1. Li₄WO₄ (lithium tungsten oxide) (space group I4/m, No. 87): PBEsol lattice constant a 7.742 Å, lattice constant c 3.053 Å, density 5.002 g/cm³, mean distance to the nearest neighbour 1.904 Å, shortest distance between two atoms 1.901 Å
2. chalcopyrite CuGaSe2 (space group I-42d), neutral Ga vacancy, 32-atom cell, from the pure elements: PW91 (remark: doubtful: it includes the strain energy of another functional's geometry) formation energy 2.00 eV
3. CsNa3 (space group P4/mmm): PBEsol formation energy 0.04 eV per atom
4. Al₂InGa₃Sb₆ (aluminum indium gallium antimonide) (space group Cm, No. 8): r2SCAN mean electron effective mass 0.04 electron masses
5. NiIrGe (nickel iridium germanide) (space group P4/nmm, No. 129): PBEsol lattice constant a 3.585 Å, lattice constant c 6.093 Å, density 13.72 g/cm³, mean distance to the nearest neighbour 2.391 Å, shortest distance between two atoms 2.382 Å
6. CdZnTe₂ (cadmium zinc telluride) (space group I4̄2d, No. 122), (110) surface, 4.4 Å film: HSE06 ionization potential 5.86 eV
7. HfTiVN₃ (hafnium titanium vanadium nitride) (space group P3m1, No. 156): r2SCAN lattice constant a 3.067 Å, lattice constant c 7.336 Å
8. titanium disulfide (TiS₂) (space group P3̄m1, No. 164), sheet, 2 layers: PBE (remark: doubtful) density of states within about 0.2 eV of the Fermi level 0.141 states/eV per atom
9. diamond cubic silicon (space group Fd3̄m, No. 227): PBE longitudinal speed of sound in a polycrystal 8.696 km/s, transverse speed of sound in a polycrystal 5.242 km/s, elastic Debye temperature 631.1 K [expt.: longitudinal speed of sound = 8.43 km/s (approximate), transverse speed of sound = 5.84 km/s (approximate), Debye temperature = 625 K (diamond type)]
10. Hg₆Si₂O₇ (space group C2/m, No. 12), Ga incorporated on the Si sublattice, 1 in 4: PBEsol lattice constant a 11.96 Å, lattice constant b 7.527 Å, lattice constant c 5.995 Å, mean distance from the doped site to its 4 nearest neighbours 1.833 Å, change in volume per atom -0.089 %
11. ScPdZnAl (space group F-43m): PW91 theoretical band gap 0.00 eV
12. rutile titanium dioxide (space group P4₂/mnm, No. 136), (100) surface, 4.6 Å film: PBEsol surface energy 0.78 J/m² [expt.: TiO2 (rutile, P42/mnm): mean surface energy = 2.2 J/m² (anhydrous surface)]
13. TiRuGe (titanium ruthenium germanide) (space group P4/nmm, No. 129), (001) surface, 18.2 Å film: PBE work function 3.86 eV
14. SrAg₂As₂ (strontium silver arsenide) (space group P4/nmm, No. 129), (100) surface, 8.8 Å film: PBEsol mean distance to the nearest neighbour 2.737 Å, distance between the film's outermost nuclei 6.897 Å, shortest distance between two atoms 2.584 Å
15. Zr3MoN4 (space group P-6m2), Ti substituting for Zr (site 2 of 2), 1 in 12: vdW-DF-C09 density of states within about 0.4 eV of the Fermi level 0.539 states/eV per atom
16. W₃Ge₂Si₄ (space group Fmm2, No. 42), (010) surface, 6.9 Å film: PET-OMat-S (machine-learned potential) surface energy 1.67 J/m²
17. HfSSe (space group P3m1, No. 156), sheet, 1 layer: r2SCAN (remark: doubtful) electron affinity 5.03 eV
18. Ge₃Si (space group R3m, No. 160), (112̄0) surface, 9.8 Å film, hydrogen-capped: LDA distance between the film's outermost nuclei other than H 7.889 Å, shortest distance between two atoms other than H 2.372 Å
19. RuCePO (space group P4/nmm, No. 129), (100) surface, 6.0 Å film: PBEsol spin polarisation near the Fermi level 59.97 %, largest spin moment on one atom 0.418 μB
20. Sr2CN2Cl2 (space group C2/m), (100) surface, 9.5 Å film: HSE06@PBE electron affinity 1.01 eV
21. ScInGa₂O₆ (scandium indium gallium oxide) (space group P3̄m1, No. 164), neutral missing Ga atom, 30-atom cell: PBEsol mean outward shift of the defect site's first shell of neighbours 0.118 Å, largest shift of a host atom 0.212 Å
22. orthorhombic NiTiSi (space group Pnma, No. 62), (010) surface, 3.6 Å film: MACE-MPA-0 (machine-learned potential) surface energy 2.25 J/m²
23. NbBiCl (space group P3m1): PBE (remark: doubtful: it includes the strain energy of another functional's geometry) formation energy -0.40 eV per atom
24. Rb₄HCl₃ (space group P4/mmm, No. 123), (110) surface, 9.7 Å film: PBE (remark: doubtful: it includes the strain energy of another functional's geometry) surface energy 0.09 J/m²
25. BaCaZr₂O₆ (barium calcium zirconium oxide) (space group Imm2, No. 44), (100) surface, 8.8 Å film: MACE-MPA-0 (machine-learned potential) surface energy 1.04 J/m²
26. Hg₂Cd₄S₅Se (space group Cm, No. 8), Cl incorporated on the S sublattice (site 1 of 5), 1 in 15: PET-OMAD-S+D3(BJ) (machine-learned potential) substitution energy -0.13 eV
27. GST124 (GeSb₂Te₄) (space group R3m, No. 160): r2SCAN (remark: doubtful: it includes the strain energy of another functional's geometry) formation energy -0.09 eV per atom [expt.: GeSb2Te4 (layered tetradymite-like, R-3m): formation enthalpy = -79.14 kJ/mol, or -0.1172 eV/atom (298 K, silver-saturated, extrapolated from 455-505 K, EMF of galvanic cells)]
28. Ga₂TeSe (space group R3m, No. 160), sheet, 1 layer: CHGNet 0.3.0+D3(BJ) (machine-learned potential) cleavage energy 0.41 J/m²
29. intermetallic NiCoPd (space group P3m1, No. 156), (112̄0) surface, 3.9 Å film: PBE net magnetic moment 1.06 μB per atom
30. Mo₄S₃Se₂Te₃ (space group P3m1, No. 156), Re incorporated on the Mo sublattice (site 2 of 4), 1 in 12: LDA theoretical gap between filled and empty levels 0.000 eV
31. Zn4Te2SeS (space group P-42m): PBEsol volume 24.2 Å³ per atom
32. PtSeTe (space group P3m1, No. 156): PBE density of states within about 0.4 eV of the Fermi level 0.328 states/eV per atom